We ran DFT-PBEsol on Gd,Ga-codoped polar orthorhombic (Pca2_1) ZrO2 with Gd on 6.25% and Ga on 6.25% of the cation sites and compensating vacancies on 3.12% of the O sites (zero external stress, random alloy modelled by one Zr28Gd2Ga2O62 SQS) (remark: not checked against measurements) and found that its ⟨ε_∞⟩ is 5.33.

When a Zn atom (neighbours O at 1.90, 1.96 and 1.97 Å; nearest metal Zn at 2.73 Å; 3.1 Å from the defect) at an O vacancy holding one H (charge 0; as H on metal; the missing O was bonded to 2 In and 2 Zn; nearest metals Zn at 2.0 Å, In at 2.1 Å, In at 2.4 Å, Zn at 3.0 Å and Zn at 3.1 Å) in amorphous In-Zn oxide (In:Zn = 1:3) is calculated with HSE06 on r²SCAN geometries (remark: a learned potential made the glass; this form is never the stable one in HSE06), the s-channel spin population in the atom's projector augmented-wave sphere is 0.008 electrons, the on-site p spin magnetisation within the PAW radius is 0.027 electrons and the atomic d spin population ρ_d within the PAW radius is 0.023 electrons.

We ran r²SCAN+rVV10 on (Be, Sn)-codoped w-GaN with Be on 25% and Sn on 25% of cation sites (zero external stress, random alloy modelled by one Ga24Be12Sn12N48 SQS) and found that its mean in-plane Born effective charge of N (plane normal to c) is -2.61 e and its mean Z*_33 of N (3 ∥ c) is -2.78 e.

We ran DFT-HSE06 on a substitutional N impurity at the O site in C-type Y2O3 (charge 0, spin 1/2, about C1 symmetry, nucleus: Y with 5 O at 2.24 to 2.35 Å and 1 N at 2.32 Å, 2.32 Å from the atom with the most spin) (remark: the isotropic part lacks core polarization) and found that its ⁸⁹Y Fermi contact coupling a_iso is 6.58 MHz and its axial component b of the ⁸⁹Y hyperfine tensor (where A∥ = a + 2b) is -0.40 MHz.

As measured, RuSi (Pm-3m) has a = 2.9 Å (α, CsCl type). When CsCl-type RuSi (space group Pm-3m) is calculated with RPBE, the lattice parameter a is 2.9496 Å.

We ran LC-ωPBE-D3(BJ)/SMD//B3LYP-D4 on the aqueous cleavage of the Si-O bond of Si(OSiH3)2(SiH3)-OSiH3 (a cluster model of silicon's native oxide) by acid hydrolysis with H3O⁺ (3 extra explicit H2O, [etchant] = 1 M, associative pathway) (remark: this method missed its lab check; the change with temperature is unreliable; probably too high, as the hydronium must stay beside the bond) and found that its decadic logarithm of the Eyring–Polanyi rate per bond in s⁻¹ at 80 °C with etchant at 1 mol dm⁻³ is -3.1 and its decadic logarithm of the Eyring–Polanyi rate per bond in s⁻¹ at 160 °C with etchant at 1 mol dm⁻³ is -2.0.

When gas-phase CH3CH2I activation by PtCl2(CO) through oxidative addition to yield Pt(C2H5)Cl2I(CO) is calculated with transition-state theory with Eckart tunneling on r²SCAN-D4//ωB97X-D3(BJ) (remark: the same calculation in ωB97M-V missed its lab check on rates; may be far slower at low pressure; the pair may be trapped as a complex; backside and radical paths weren't searched), the common logarithm of the high-pressure limiting rate coefficient in cm³ molecule⁻¹ s⁻¹ at 100 °C is -14.9, the common logarithm of the high-pressure limiting rate coefficient in cm³ molecule⁻¹ s⁻¹ at 200 °C is -14.9, the common logarithm of the high-pressure limiting rate coefficient in cm³ molecule⁻¹ s⁻¹ at 300 °C is -14.9 and the common logarithm of the high-pressure limiting rate coefficient in cm³ molecule⁻¹ s⁻¹ at 400 °C is -14.8.

When a shorted capacitor of polar (Pca21) ZrO2 (001) between W(110) electrodes (8 cation planes thick, bcc W strained to fit the film, abrupt single-domain model, polarization counted from cubic fluorite, at the interface that the polarization points toward) is calculated with r²SCAN+rVV10 (remark: not checked against measurements), the interface distance d from the film's terminal cations to the electrode's first atomic layer is 2.56 Å, the rumpling of the electrode's first atomic plane is 0.33 Å, the net Bader charge on the half of the electrode adjacent to the interface is -0.02 e/nm², the mean Bader charge q_Bader of the film's outermost O is -1.26 e and the Δz_max of the film's O beyond its outermost cations is 0.94 Å.

We ran HSE06 on r²SCAN geometries on an H atom (of a hydroxyl; nearest O at 1.017 and 1.59 Å; its O has Zn at 1.91 Å (which has 4 O), Zn at 2.03 Å (4 O), In at 2.28 Å (6 O)) at interstitial H (charge -1; as a hydroxyl; nearest metals Zn at 2.4 Å, In at 2.5 Å, Zn at 2.7 Å, Zn at 2.7 Å and In at 2.9 Å) in a-InGaZnO (In:Ga:Zn = 2:1:2) (remark: such values missed their lab check, which had only other elements; a learned potential made the glass; metals trap two of the electrons, and in HSE06 such forms are almost never as stable as charge +1; includes a lasting rearrangement of the glass) and found that its ²H quadrupolar coupling constant (C_Q) is 0.160 MHz and its asymmetry parameter η of the electric field gradient tensor is 0.12.

We ran harmonic transition-state theory on rev-vdW-DF2 on SiH(CH3)2(ads) → SiHCH3(ads) + CH3(ads) on W(110) (remark: this method missed its lab check on barriers) and found that its 200 °C forward rate constant, log10(k/s⁻¹) is 9.9, its 300 °C forward rate constant, log10(k/s⁻¹) is 10.4, its 400 °C forward rate constant, log10(k/s⁻¹) is 10.8 and its log10 of the reverse rate coefficient in s⁻¹ per surface site at 300 °C, for unit coverages of the reacting species is 2.9.

When C on O's site next to a vacancy of O in HfZrO4 (space group Pc) (polar orthorhombic phase, Hf and Zr in alternate (001) planes, charge -2, on the O site with 2 Hf at 2.13 to 2.25 Å and 2 Zr at 2.13 to 2.26 Å and the O site with 2 Hf at 2.12 to 2.24 Å and 2 Zr at 2.15 to 2.26 Å) is calculated with DFT-r2SCAN (remark: such values missed their lab check), the initial-state O 1s BE shift vs. pristine bulk (one atom, 3.1 Å from defect center) is -0.37 eV, the initial-state O 1s BE shift vs. pristine bulk (one atom, 3.2 Å from defect center) is -0.14 eV, the initial-state O 1s BE shift vs. pristine bulk (one atom, 3.7 Å from defect center) is -0.11 eV and the initial-state O 1s BE shift vs. pristine bulk (one atom, 3.9 Å from defect center) is -0.29 eV.

We ran DFT-HSE06 on interstitial B in 4H-SiC (space group P63mc) (with the pure elements as reservoirs) (remark: a lower state may be missing; not checked against measurements) and found that its defect formation energy with E_F halfway between the VBM and CBM is 5.38 eV, its defect charge state q (E_F at midgap) is 1 e, its defect formation energy of the +3 charge state for E_F at the valence band edge is 1.35 eV, its defect formation energy of the +2 charge state for E_F at the valence band edge is 2.37 eV, its defect formation energy of the +1 charge state for E_F at the valence band edge is 3.81 eV and its defect formation energy of the -1 charge state for E_F at the valence band edge is 9.06 eV.

When gaseous Sn(nBu)Cl3⁻ (doublet, anion of: butyltrichlorotin) is calculated with ωB97X-D3(BJ), the largest chlorine–tin–chlorine bond angle is 152 degrees.

When the reaction HfCl4 → HfCl3* + Cl* at a full inhibitor layer of 3-hexyne (bound by hexyne → C6H9* + H*; 2.6 per nm²) on clean C54-TiSi2(001) surface (1.57 nm² of surface per supercell) is calculated with rev-vdW-DF2//r²SCAN+rVV10 (remark: not checked against measurements; an unconfirmed saddle; other bonds change too; the slab has a lower form), the E_TS − E(separated reactants) is 0.87 eV, the transition-state energy relative to the adsorbed state is 1.24 eV and the change in transition-state energy due to the inhibitor (inhibited − uninhibited, most favorable site on each) is 4.09 eV.

When the reaction Co(CO)3(NO)(g) + 9/4 SiH3Cl(g) → CoSi2(s) + 1/4 SiCl2(g) + 3 CO(g) + 7/4 HCl(g) + NH3(g) + H2O(g) is calculated with RPBE//rev-vdW-DF2 (remark: this method missed its lab check, putting depositions too far uphill), the reaction energy without zero-point or thermal corrections is -0.31 eV, the reaction free energy at 200 °C with each gas at 1 bar is -2.40 eV, the reaction free energy at 300 °C with each gas at 1 bar is -2.87 eV and the reaction free energy at 400 °C with each gas at 1 bar is -3.33 eV.

When the reaction Ni(CH2CHCH2)(Cp)* → Ni(CH2CHCH)(Cp)* + H* on Ni(111) is calculated with harmonic transition-state theory on rev-vdW-DF2 (remark: this method missed its lab check on barriers; the barrier may be too low, as DFT didn't follow the whole path), the 200 °C forward rate constant, log10(k/s⁻¹) is 7.8, the 300 °C forward rate constant, log10(k/s⁻¹) is 8.6, the 400 °C forward rate constant, log10(k/s⁻¹) is 9.2, the log10 of the reverse rate coefficient in s⁻¹ per surface site at 300 °C, for unit coverages of the reacting species is -5.5 and the log10 of the reactive sticking coefficient at 300 °C is 0.0.

We ran r²SCAN-D4//rev-vdW-DF2 on solid W(C2HF2N)(CO)5 (C2HF2N has SMILES [C-]#[N+]C(F)F) (molecular solid, space group: P-1, formula units per primitive cell: 2, packing: hypothetical, from the Cr analog) (remark: the same calculation in rev-vdW-DF2 missed its lab check on differences between like compounds; melting and decomposition are ignored; this method overstates metal-organics' vapor pressures, on average over tenfold; a very soft mode may overstate the entropy and pressure) and found that its common logarithm of the equilibrium vapor pressure in Pa at -50 °C is -2.2, its common logarithm of the equilibrium vapor pressure in Pa at 0 °C is 1.7, its common logarithm of the equilibrium vapor pressure in Pa at 25 °C is 3.2, its common logarithm of the equilibrium vapor pressure in Pa at 50 °C is 4.4 and its subl. temp. (VP = 1 mmHg) is 280 K.

When Pb5Sc6 (space group Ibam) (after r2SCAN structural relaxation, unit cell with c < a < b) is calculated with DFT-HSE06, the (ρ₀λ)_a, constant mean free path is 43.8 ×10⁻¹⁶ Ω m², the product of bulk resistivity and electron mean free path for current along b, with constant mean free path is 43.4 ×10⁻¹⁶ Ω m², the c-axis ρ₀λ figure of merit in the constant-mean-free-path approximation is 44.5 ×10⁻¹⁶ Ω m² and the ρ_0λ from the directionally averaged conductivity in the constant-mean-free-path approximation is 43.9 ×10⁻¹⁶ Ω m².

When InCl2(H2O)–SbH2 + H2O (aqueous In–Sb cleavage, InSb cluster model) (hydrolysis in pure water, 3 additional explicit water molecules) is calculated with PBE0-D3(BJ)/SMD//B3LYP-D4 (remark: this method missed its lab check; includes the metal's uptake of water; the metal may hold too few waters), the Gibbs free energy of association of the separated reactants into the reactant complex at 25 °C is -2.8 kJ mol⁻¹, the ΔG(TS1) vs. separated reactants (H transfer, 25 °C) is 111.0 kJ mol⁻¹, the free energy ΔG of the uncleaved intermediate (no group other than water added to the metal) measured from the separate reactants at 25 °C is 84.9 kJ mol⁻¹, the Gibbs energy at 25 °C of the second transition state, where the indium–antimony bond breaks, referenced to infinitely separated reactants is 88.4 kJ mol⁻¹ and the product-complex free energy at 25 °C, referenced to the free reactants is 81.7 kJ mol⁻¹.

When Zn on Ga's site next to interstitial H in InGaZnO4 (space group P2/m) (with its cations ordered, in its lowest form at each charge) is calculated with DD-r²SCAN (remark: not checked against measurements), the lowest principal value of the force dipole tensor at defect charge q = 0 (positive when it dilates the crystal) is 5.7 eV, the middle principal value of the elastic dipole tensor P_ij at q = 0 (positive = expands the crystal) is 6.3 eV and the highest principal component of the elastic dipole tensor, P_max (charge state 0, positive for expansion of the host) is 9.4 eV.

We ran DFT-PBEsol on B-doped zinc-blende Al0.75Sc0.25N (8.33% of cations replaced) (zero external stress, random alloy modelled by one Al32Sc12B4N48 SQS) (remark: the same calculation in HSE06 missed its lab check) and found that its calculated band gap (counting any defect levels) is 2.02 eV.

When Ta(NMe2)5 adsorbed on bare anatase TiO2(101) (0.52 intact molecules per nm²) is calculated with rev-vdW-DF2//r²SCAN+rVV10 (remark: not checked against measurements), the adsorption energy E_ads (negative = exothermic) is -1.03 eV.

When the reaction SiI3N(C(CH3)(NCH3))(CH3)* → SiI2N(C(CH3)(NCH3))(CH3)* + I* on Ni-terminated δ-Ni2Si(100) (axes b < a < c) is calculated with r²SCAN+rVV10//rev-vdW-DF2 (remark: the same calculation in rev-vdW-DF2 missed its lab check), the apparent activation barrier, referenced to the gas-phase reactant is -2.00 eV.

We ran B2GP-PLYP-D3(BJ)//ωB97X-D3(BJ) on the gas-phase dissociative electron attachment e⁻ + As(tBu)Cl2 → As(tBu)Cl + Cl⁻ (remark: not checked against measurements) and found that its thermodynamic energy threshold E_thr at 0 K is -0.20 eV.

When the reaction [C5H7O2]* + Ru(chd)(CO)3 → [C5H7O2]Ru(chd)(CO)2* + CO (Ru(chd)(CO)3 = tricarbonyl(1,3-cyclohexadiene)ruthenium) at a full inhibitor layer of acetylacetone (enol) (bound by Hacac → C5H7O2* + ½ H2; 2.5 per nm²), less one molecule per cell, on bare Ru(0001) (1.57 nm² cell, gas at 10 Pa) is calculated with transition-state theory on r²SCAN+rVV10 (remark: not checked against measurements; an unconfirmed saddle; with estimated vibrations), the log10(A / s⁻¹) for the reaction from the adsorbed state at 250 °C is 13.1 and the decadic logarithm of the rate coefficient in s⁻¹ for reaction out of the adsorbed state at 250 °C is -13.9.

When NiSi (Pnma) is measured, the work function is 4.82 eV. We ran optB88-vdW//rev-vdW-DF2 on a (1 1 1) slab of NiSi (space group Pnma) (outer planes as cut: Si/Ni/Si2/Ni at depths of 0.0/0.2/0.4/0.6 Å, axes: 5.2 × 3.4 × 5.6 Å) (remark: not checked against measurements) and found that its WF is 4.92 eV.

We ran DFT-r2SCAN on O-vacancy defect near the interface of an amorphous HfO2 film on amorphous InGaZnO4 (2.6 Å into the amorphous InGaZnO4 from interface 2, total charge 0, reaction: the O vacancy + H2 → 2 H on its cations) (remark: one path at one site in one model; not checked against measurements) and found that its ΔE_IS vs. neutral site + H2(g) is 0.67 eV, its energy of the transition state with respect to the neutral site plus free H2 is 1.17 eV and its ΔE_FS vs. neutral site + H2(g) is 0.10 eV.

When an O atom (bonded to 2 In and 1 Ga; 3.10 Å from the defect) at interstitial H (charge -1; as a hydroxyl; nearest metals Zn at 2.5 Å, Zn at 2.5 Å, In at 2.6 Å, In at 2.9 Å and In at 3.0 Å) in amorphous In-Ga-Zn oxide (In:Ga:Zn = 4:2:3) is calculated with HSE06 on r²SCAN geometries (remark: such values missed their lab check; a learned potential made the glass; it may ionize in a larger cell; metals trap two of the electrons, and in HSE06 such forms are almost never as stable as charge +1; the sign means little, as η is near 1), the ¹⁷O quadrupole coupling constant (C_Q) is 4.17 MHz.

When the reaction [C4H9S]* + Ru(EtCp)2 → EtCp* + [C4H9S]Ru(EtCp) (Ru(EtCp)2 = bis(ethylcyclopentadienyl)ruthenium) at a full inhibitor layer of butanethiol (bound by BuSH + OH* → C4H9S* + H2O; 5.6 per nm²) on Cu2O(100) with 5.6 bridging OH per nm² (a model of copper's native oxide) (1.43 nm² cell, gas at 10 Pa) is calculated with transition-state theory on r²SCAN+rVV10 (remark: not checked against measurements; a surface atom is drawn up, over an unknown barrier; an inhibitor lifts off the surface, over an unknown barrier; crowded by its periodic images; from a constrained structure, not a true saddle; with estimated vibrations), the Arrhenius activation energy of the surface reaction starting from the adsorbed state at 250 °C is 6.11 eV, the log10(A / s⁻¹) for the reaction from the adsorbed state at 250 °C is 14.0 and the decadic logarithm of the rate coefficient in s⁻¹ for reaction out of the adsorbed state at 250 °C is -44.8.

We ran ωB97M-V/C-PCM//B3LYP-D4 on NH3-induced Si–H bond breaking in the silicon model cluster SiH(SiH3)2–H in water (microsolvated by 3 additional H2O, c(etchant) = 1 mol/L, direct path without an adduct) (remark: this method missed its lab check; the change with temperature is unreliable; rough, as its top isn't a saddle) and found that its decadic logarithm of the Eyring–Polanyi rate per bond in s⁻¹ at 80 °C with etchant at 1 mol dm⁻³ is -13.5.

When Si (Fd-3m) doped with 0.463 at.% substitutional Te (2.3×10²⁰ cm⁻³) (periodic dopant array, charge state q = 0, cell fixed to the undoped r2SCAN lattice, local symmetry -43m) is calculated with DFT-r2SCAN (remark: not checked against measurements), the average distance from Te to its nearest neighbors is 2.660 Å, the off-site displacement of the tellurium atom is 0.00 Å and the average bond length of the replaced host atom before doping is 2.357 Å.

When a substitutional Mg impurity at the Zr site in m-ZrO2 (charge -1, spin 1/2, about C1 symmetry, nucleus: Zr with 7 O at 2.03 to 2.25 Å, 2.2 Å from the atom with the most spin) is calculated with DFT-HSE06 (remark: this charge is never the stable one; the isotropic part lacks core polarization), the Zr-91 spin-dipolar hyperfine constant A_dip (A∥ = A_iso + 2A_dip) is 0.69 MHz.